| compound | space group | system | method | result |
|---|---|---|---|---|
| WAl5 | P-1, #2 | neutral tungsten vacancy, 36-atom supercell | r²SCAN+SOC | N(E) within ~0.4 eV of E_F 0.280 states/eV per atom |
| Hf13Re2Te10 | I4, #79 | dopants on mutually distant sites | r²SCAN+rVV10 | N(E) within ~0.4 eV of E_F 0.403 states/eV per atom |
| BaAgCuSb2 | P4/nmm, #129 | - | LDA | N(E) within ~0.4 eV of E_F 0.339 states/eV per atom |
| fluorite-type PtAl2 | Fm-3m | Fe substituting for Pt, 1 in 16 | r²SCAN | N(E) within ~0.4 eV of E_F 0.388 states/eV per atom; spin polarization near E_F -4.12 %; max. atomic spin moment m_s 2.092 μB |
| Ti2Pd | Fmmm | - | HSE06 | N(E) within ~0.4 eV of E_F 0.504 states/eV per atom |
| Ti2W2N3 | I4/mmm, #139 | neutral tungsten self-interstitial, 35-atom supercell | r²SCAN | N(E) within ~0.4 eV of E_F 0.402 states/eV per atom |
| Ba2Pd4Sn3Bi | P-4m2, #115 | - | BEEF-vdW | N(E) within ~0.4 eV of E_F 0.528 states/eV per atom |
| Mg2FeRh4Ge | P4/mmm, #123 | neutral rhodium-on-magnesium antisite (site 1 of 2), 32-atom supercell | r²SCAN+rVV10 | N(E) within ~0.4 eV of E_F 0.323 states/eV per atom; spin polarization near E_F -5.72 %; total magnetization of the cell 18.07 μB; max. atomic spin moment m_s 3.554 μB |
| CrB-type NbB | Cmcm | P substituting for B, 1 in 14 | SOGGA11 | N(E) within ~0.4 eV of E_F 0.294 states/eV per atom |
| Ti2Ta3Si4 | P2_1/c, #14 | - | LDA | N(E) within ~0.4 eV of E_F 0.452 states/eV per atom |
| Ru2NiAgAl6 | C2 | Zn substituting for Al (site 4 of 6), 1 in 18 | r²SCAN+SOC | N(E) within ~0.4 eV of E_F 0.220 states/eV per atom |
| CGeSi3 | Imm2, #44 | - | LDA | N(E) within ~0.4 eV of E_F 0.072 states/eV per atom |